DFT results

At the DFT (PBE) level, trigonal GeSi$_3$ (P3m1) (under biaxial strain of +1.5% in the (0001) plane) shows an ε$_{zz}$ (z normal to the (0001) plane) of -0.428 %.

At the vdW-DF level, orthorhombic PtAl$_4$ (Ccce) shows a V/N of 19 Å^3/atom.

According to DFT (PBEsol), Pb2MnFeO6 (P4/mmm) has a N(E) within ~0.2 eV of E$_F$ of 0.398 states/eV per atom, a degree of spin polarisation around E$_F$ of 33.23 % and a max. atomic spin moment m$_s$ of 2.728 Bohr magnetons.

According to PET-OMAD-S (machine-learned potential), Ga4NP3 (P-4m2) (remark: without LO-TO splitting) has a highest Γ-point phonon frequency of 472 cm⁻¹.